LDA run on gallium(III) antimonide (100) (I-4m2), 10.9 Å thick layer finished: electron work function = 4.51 eV; vs experiment: GaSb (F-43m): work function = 4 eV (single crystal, (100) face, p-type)
PBEsol run on Si2CGe (100) (Pmn2_1), 5.0 Å thick layer finished: electron work function = 4.82 eV